Simulation summary

B3LYP-D4/C-PCM with no outer waters gives [Zn(NCS)(H₂O)₅]+ (solvent: water) (octahedral, singlet, ligand bound by 1 N; ligand, in any protonation state: thiocyanate) an interatomic distance from Zn to the ligand's N donor atom of 2.001 Å, a shortest zinc–water bond length of 2.157 Å and a longest Zn–O(H2O) bond of 2.174 Å.
PBEsol at r2SCAN's lattice gives a defect pair of a K interstitial defect and a C-for-Si substitution (Kᵢ–C_Si) in alpha-quartz silica (charge 0, C1 symmetry, local vibrational mode: the highest of 3, mainly a stretch of O-C) (remark: its lab check passed, but had no case like this) a harmonic frequency ω of 1342 cm-1.